{"formula": "α-cristobalite SiO2(101) terminated by 4.9 non-geminal single silanol groups per nm²", "case": "reaction O-AlMeCl* + OH → O-AlCl(OH)* + Me (ligand's substitution by a radical; following O-H* + AlMe2Cl → O-AlMeCl* + CH4; the grafted Al is bonded to one O and one OH of the surface), lateral cell area of 1.63 nm²", "xc": "transition-state theory on ωB97M-V//r2SCAN+rVV10 with a CCSD(T) cluster correction", "remark": "not checked against measurements; a barrierless path may exist; the saddle may be that of another motion; the surface has already gained unpaired spins", "log10 of the rate coefficient in s⁻¹ for crossing the barrier out of the adsorbed state at 100 °C": 7.4, "log10 of the rate coefficient in s⁻¹ for crossing the barrier out of the adsorbed state at 200 °C": 8.2, "log10 of the rate coefficient in s⁻¹ for crossing the barrier out of the adsorbed state at 300 °C": 8.7, "log10 of the rate coefficient in s⁻¹ for crossing the barrier out of the adsorbed state at 400 °C": 9.0}